Calculated properties

quartz (SiO₂) [P3₂21, trigonal], defect pair of Si-site Mg and Si-site Sn; DFT-HSE06 (remark: the host may rearrange around Mg_Si–Sn_Si(0)); total spin moment for q = 0 0 μ_B
monoclinic HfO₂ [P2₁/c, monoclinic], defect pair of Hf-site La and Hf-site Si; DFT-HSE06 (remark: some electrons of La_Hf–Si_Hf(-3) may be the host's own); total spin moment for q = -3 0 μ_B
zircon-type ZrSiO₄, defect pair of Si-site Al and O-site N; DFT-HSE06; total spin moment for q = +3 1 μ_B; total spin moment for q = -1 1 μ_B; total spin moment for q = -2 0 μ_B
4H-SiC, defect pair of Si-site Mg and the Si vacancy; DFT-HSE06 (remark: Mg_Si–v_Si(-1) can rearrange into a lower defect; the host may rearrange around Mg_Si–v_Si(-1); Mg_Si–v_Si can rearrange into a lower defect); total spin moment for q = -1 1 μ_B
diamond cubic Si [Fd3̄m, cubic], substitutional Te impurity; DFT-HSE06; total spin moment for q = +2 0 μ_B; total spin moment for q = +1 1 μ_B; total spin moment for q = 0 0 μ_B
monoclinic ZrO₂, defect pair of Zr-site Sr and Zr-site Ta; DFT-HSE06 (remark: the host may rearrange around Sr_Zr–Ta_Zr(+1)); total spin moment for q = +1 0 μ_B
rock-salt MgO, defect pair of Mg-site Li and Mg-site Ti; DFT-HSE06; total spin moment for q = +1 0 μ_B; total spin moment for q = 0 1 μ_B; total spin moment for q = -1 2 μ_B
2H-AlN, defect pair of Al-site Hf and Al-site Ti; DFT-HSE06 (remark: another spin is within 0.1 eV); total spin moment for q = -1 3 μ_B